Computed values

compound  symmetry  system  method  remark  result
reactant complex of the gas-phase oxidative addition Rh(acac)(CO) + HCl → RhH(acac)Cl(CO)  -  singlet; acac: acetylacetonate  PW6B95-D3(BJ)//ωB97X-D3(BJ)  not checked against measurements  enthalpy relative to the separated reactants at 298 K -74.9 kJ mol⁻¹
amorphous InGaZnO4  -  O atom (bonded to 1 In, 1 Ga and 2 Zn; to 1 Ga and 2 Zn without the defect; 2.89 Å from the defect) at interstitial H (charge -1; as H on metal; nearest metals Zn at 1.7 Å, Ga at 1.8 Å, Zn at 2.7 Å, Ga at 2.9 Å and Zn at 3.0 Å)  DFT (r2SCAN)  not checked against measurements; a learned potential made the glass; usually not the lowest form at this charge; without the cell's charged background, about 0.2 eV higher per unit of positive charge; with the core hole its sign may differ  O 1s binding energy shift in the initial-state approximation, relative to the O mean in the pristine film 0.36 eV; initial-state chemical shift of the O 1s XPS binding energy from the same atom's defect-free value -0.07 eV
RhCl2* → RhCl* + Cl* on Rh(211) with 3.7 × 10¹⁴ Cl atoms/cm² present beforehand  -  surface cell area 1.07 nm²  rev-vdW-DF2  this method missed its lab check on clean surfaces' barriers  Ea from the adsorbed reactant 0.32 eV; Ea of the reverse step, with the products adsorbed apart as the reference 0.29 eV; transition-state energy relative to that on the clean surface, both referenced to the gas phase 0.70 eV
pseudomorphic V on Mo(110)  -  -  r²SCAN+rVV10  -  ε_min relative to the film's own bcc (110) (tensile > 0) 5.6 %; first principal misfit strain (the higher of the two), film vs own bcc (110), positive for stretching 5.7 %
amorphous Zr2Al2O7  -  reaction Al-O + HF → Al-F + H-O of one molecule with one Al-O bond, at one 1.76 Å bond picked for a low product, with the attacked Al bonded to 4 O, and the leaving O to 3 Al at angles of 116° and 141° to the bond  r²SCAN+rVV10  this method missed its lab check on reaction energies; a learned potential made the glass; other bonds change too; the search is unsure in glasses with a metal; the molecule splits at another bond first; the attacked bond doesn't fully break  E(product) − E(empty glass) − E(free molecule) -1.34 eV
Ge (germanium)  -  point defect C(i), C_2v configuration in charge state +1, lattice parameters fixed to experiment  DFT (PBEsol)  -  shortest C–Ge bond length at the defect (64-site supercell, single k-point) 1.859 Å
corundum (alumina)  -  point defect H(i), q = +1, defect density 1×10²⁰ cm⁻³, without phonon-carrier scattering, orientational average  HSE06 (partly with r²SCAN force constants) + T-matrix and Boltzmann transport  the same calculation in r2SCAN missed its lab check on dopants that give free carriers; the defect's scattering is probably a little low  drop in κ_lat at T = 300 K 7.7 %; additional thermal resistivity at 300 K 2.2 m K/kW
amorphous CoAl (a-CoAl)  -  melt-quenched, begun with parallel moments, atoms at rest  PBEsol + Kubo-Greenwood  this method missed its lab check on glasses; a learned potential made the glass  residual resistivity of one spin channel alone (spin parallel to the starting moments) 300 μΩ cm; residual resistivity of one spin channel alone (spin antiparallel to the starting moments) 390 μΩ cm
amorphous In-Ga-Zn oxide (In:Ga:Zn = 1:4:1)  -  O atom (bonded to 3 Ga; 3.65 Å from the defect) at interstitial H (charge -1; as a hydroxyl; nearest metals Ga at 2.4 Å, Zn at 2.6 Å, In at 2.8 Å, In at 2.9 Å and Ga at 3.2 Å)  DFT (r2SCAN)  such values missed their lab check; a learned potential made the glass; metals trap two of the electrons, and in HSE06 such forms are almost never as stable as charge +1  ¹⁷O quadrupole coupling constant (C_Q) 3.91 MHz; electric-field-gradient (EFG) asymmetry η 0.57
InF3(01-12)  -  reaction In* + 3 F* + Sn(acac)2(g) → In vacancy + InF2(acac)(g) + SnF(acac)(g) at a top In atom (originally bonded to 6 F), 1.17 nm² cell  r²SCAN+rVV10  this method missed its lab check on which materials etch  overall reaction energy per removed atom 3.90 eV
cubic BAs  F-43m  vacancy of As next to a vacancy of B, in its lowest form at each charge  hybrid DFT (HSE06)  a charge isn't stable at this strain; not checked against measurements  defect level (+1/0) above Ev with -2% biaxial strain in the (001) plane, in the energetically preferred orientation -0.209 eV; defect level E(+1/0) − Ev in the most stable orientation, uniaxially stressed along [110] to -1% strain -0.034 eV
third transition state in the aqueous cleavage of the Ge-H bond of GeH(GeH3)(OH)-H (a cluster model of germanium) by OH⁻  -  3 further explicit waters, etchant at 1 mol/L, associative path; at this point: H transfer  ωB97M-V/SMD//B3LYP-D4  -  net atomic charge of the germanium centre from intrinsic atomic orbitals 1.03 e; leaving-hydrogen IAO charge -0.42 e
cleavage of the Ge-H bond in GeH(GeH3)2-H (Ge cluster model) by aqueous OH⁻  -  associative attack at 1 molar etchant, with 2 more water molecules included explicitly  ωB97M-V/C-PCM//B3LYP-D4  this method missed its lab check  ΔG of the reactant complex vs. separated reactants (25 °C) 39.7 kJ mol⁻¹; activation free energy from the separated reactants to the first transition state (Ge–O bond formation) at 25 °C 68.6 kJ mol⁻¹; Gibbs free energy of the first intermediate (adduct) relative to the separated reactants at 25 °C 65.2 kJ mol⁻¹; relative Gibbs energy ΔG of INT2 (bond cleaved, incoming group bound to the central atom, 25 °C, separated reactants as zero) 100.2 kJ mol⁻¹; G(TS3, H transfer) − G(isolated reactants) at 25 °C 103.7 kJ mol⁻¹; Gibbs free energy of the product complex relative to the separated reactants at 25 °C 15.8 kJ mol⁻¹
gaseous ZrCl3(NEt2)  -  name: trichloro(diethylamido)zirconium  r²SCAN-D4//ωB97X-D3(BJ)  not checked against measurements  VIE 8.72 eV; adiabatic ionization energy 8.12 eV; vertical electron affinity 0.35 eV; adiabatic electron affinity (AEA) 1.02 eV; E(neutral) − E(anion) at the anion's equilibrium geometry 1.49 eV
bare W(110) surface  -  reaction Ru(EtCp)2 → C14H17Ru* + H* (by C-H scission; Ru(EtCp)2 = bis(ethylcyclopentadienyl)ruthenium) at a full inhibitor layer of pyridine (bound by pyridine → C5H4N* + ½ H2; 4.7 per nm²), less one molecule per cell,, surface cell area 1.48 nm², p = 10 Pa  transition-state theory on rev-vdW-DF2//r²SCAN+rVV10  not checked against measurements; assumes that the H is carried off; the inhibitors move aside, over an unknown barrier; with estimated vibrations  log10(r_net / s⁻¹) per site at 150 °C, competing reactions neglected -2.4; log10(r_net / s⁻¹) per site at 250 °C, competing reactions neglected -2.3; log10(r_net / s⁻¹) per site at 350 °C, competing reactions neglected -2.2
beta-gallium oxide  C2/m, No. 12  point defect C(O), O sublattice position coordinated by 4 Ga atoms, mean separation 2.01 Å, total spin magnetization 1 μB (charge state -1), 0 μB (charge state -2), metastable state of the -1 defect  DD-r²SCAN  -  trap level Et − Ev (2-/-) 4.11 eV; trap depth Ec − Et (2-/-) 1.43 eV
cubic-derived (Fm-3m) ZrO2 (100) film with 4 layers of metal ions and vacuum on both sides  -  unpassivated  r²SCAN+rVV10  not checked against measurements  energy of the parent bulk crystal relative to the bulk monoclinic (P21/c) phase 138.1 meV per cation
lutetium-doped ZrO2 in the polar Pca2_1 phase, Lu on 12.5% of cation sites with compensating V_O on 3.12% of O sites  -  zero external stress, one special quasi-random Zr28Lu4O62 cell, domain-wall-free switching with interchange of the spacer and polar layers  r²SCAN+rVV10  this method missed its lab check; real films switch at far lower fields  ideal coercive field from the steepest point of the switching energy profile, forward 8.8 MV/cm; ideal coercive field from the steepest point of the switching energy profile, backward 4.3 MV/cm
Si(111), with one OH on each top Si atom  -  recoil ejection of H from the surface, kick along the outward normal to the H atom, which has 1 H-O bond to the surface and lies 0.01 Å below the highest atom, 1.15 nm² cell at 0 K, one trajectory after a recoil of 5.394 eV  r²SCAN molecular dynamics  -  largest force drawing H back toward the surface 5.48 eV/Å; upward shift of the hydrogen atom where the force is largest 0.70 Å; zenith angle of the direction of travel as the ejected H clears the surface 57 degrees; kinetic energy of H parallel to the surface at the moment of escape 0.51 eV; total kinetic energy of the slab atoms at the moment the H comes clear 0.29 eV; maximum displacement magnitude among slab atoms when the H recoil has just cleared the surface 0.21 Å
amorphous SiO2 with 4.1 OH per 100 Å² of surface  -  reaction O-H* + HfCl4 → O-HfCl3* + HCl at a full inhibitor layer of pivalic acid (bound by tBuCOOH + OH* → C5H9O2* + H2O; 2.8 per nm²), less one molecule per cell,, 1.45 nm² supercell  r²SCAN+rVV10  not checked against measurements; one patch of a glass that a learned potential made; the slab has a lower form  ΔETS (vs. separated reactants) -0.65 eV; Ea from the adsorbed state 0.54 eV; change in transition-state energy due to the inhibitor (inhibited − uninhibited, most favorable site on each) 0.09 eV; energy change of reaction from isolated reactants to adsorbed products -1.00 eV; ΔE, separated reactants → separated products -0.54 eV
polar Pca2₁ phase of HfO2 with 12.5 cat.% Y and 12.5 cat.% Nb  -  0 GPa, Hf24Y4Nb4O64 quasirandom supercell, single configuration, single domain, 1-axis on the long axis, 3-axis on the polarization vector as defined from cubic fluorite  DFT (r2SCAN)  not checked against measurements  33 component of the piezoelectric stress tensor e -1.58 C/m2; 31 component of the piezoelectric stress tensor e -2.49 C/m2; 32 component of the piezoelectric stress tensor e -1.79 C/m2; 15 component of the piezoelectric stress tensor e -0.40 C/m2; 24 component of the piezoelectric stress tensor e 0.75 C/m2
amorphous InGaZnO_x (In/Ga/Zn molar ratio 1/3/2)  -  O atom (bonded to 2 Ga and 2 Zn; 3.55 Å from the defect) at interstitial H (charge +1; as a hydroxyl; nearest metals Zn at 2.4 Å, Zn at 2.5 Å, Ga at 2.6 Å, Zn at 2.7 Å and In at 2.7 Å)  LAK on r²SCAN geometries  such values missed their lab check; a learned potential made the glass  ¹⁷O quadrupole coupling constant (C_Q) -2.11 MHz
Ag_W in free-standing monolayer 2H-WSe2  -  -  hybrid DFT (HSE06)  such values missed their lab check  trap level Et − Ev (2-/-) 2.28 eV; trap depth Ec − Et (2-/-) -0.20 eV; (-1/-2) transition level referenced to vacuum -3.20 eV
Al(CH3)F* → Al(CH3)* + F* on the Al-terminated Al3Ta(110) surface  -  -  optB88-vdW//rev-vdW-DF2  this method puts whole depositions too far uphill  reaction energy with each species adsorbed separately 0.69 eV
lone copper adatom at an A step on Cu(111) whose edge has tungsten in every second site  -  -  transition-state theory on r²SCAN+rVV10 with PBEsol's prefactor  this method missed its lab check on barriers; the slab's magnetism may be an artefact; the added element's arrangement is assumed  per-path rate constant for interlayer hopping down the step at 25 °C 6.5e+06 s⁻¹; per-path rate constant for interlayer hopping down the step at 100 °C 8.6e+07 s⁻¹; per-path rate constant for interlayer hopping down the step at 250 °C 1.6e+09 s⁻¹; per-path rate constant for interlayer hopping down the step at 400 °C 8.3e+09 s⁻¹
GaN (gallium nitride)  P6_3mc, No. 186  WZ, (0001)[1-100] shear loading, other σij = 0  DFT (PBEsol)  the same calculation in r2SCAN missed its lab check  ideal shear strength (ISS) taken as the first peak in true stress 19.7 GPa
Zn + W system (two neutral atoms in free space)  -  lowest electronic state found, relative to the separated-atom limit  scalar-relativistic MP2  not checked against measurements; lacks spin-orbit coupling, which matters here; less sure, as one determinant describes the pair poorly  interaction energy ΔE_int at 1.6 Å 12.16 eV
aqueous-phase deprotonation [Sr(H2O)9]²⁺ → [Sr(OH)(H2O)7]⁺ + H⁺ + H2O  -  -  ωB97M-V/C-PCM//B3LYP-D4 with no outer waters and a literature proton hydration energy  the same calculation in ωB97M-V/SMD missed its lab check  acid dissociation exponent at 25 °C 14.5
bare Pt(111) surface  -  reaction MoCl5 → MoCl4* + Cl* at a full inhibitor layer of acetic acid (bound by AcOH → C2H3O2* + ½ H2; 7.2 per nm²), less one molecule per cell,, surface cell area 1.67 nm², p = 10 Pa  transition-state theory on rev-vdW-DF2//r²SCAN+rVV10  not checked against measurements; each molecule is taken to wait as the bound ion; the adsorbed precursor is ionized, so this holds only at about one per cell; the inhibitors move aside, over an unknown barrier; the product can fall back, so it assumes a further step that takes 1 s; with estimated vibrations  log10(r_net / s⁻¹) per site at 250 °C, competing reactions neglected -18.8; log10(r_net / s⁻¹) per site at 400 °C, competing reactions neglected -17.7; log10(r_net / s⁻¹) per site at 550 °C, competing reactions neglected -16.9
Ga_Mo in free-standing monolayer 2H-MoS2  -  -  r²SCAN+rVV10  not checked against measurements  formation energy when neutral (from solid Ga and bcc Mo) 4.75 eV
gas-phase dissociation InMePh → InMe + Ph  -  -  CCSD(T)//ωB97X-D3(BJ)  not checked against measurements  bond strength (BDE, 0 K) 1.54 eV
HBr on the monoclinic HfO2(-111) facet, hydroxylated with 2.3 terminal and 2.3 bridging OH per nm² and carrying 2.3 H2O per nm²  -  0.76 intact molecules per nm²  ωB97M-V//r²SCAN+rVV10  not checked against measurements; at best metastable, as a reacted form is lower in r2SCAN+rVV10  binding energy to the surface (negative if bound) -0.43 eV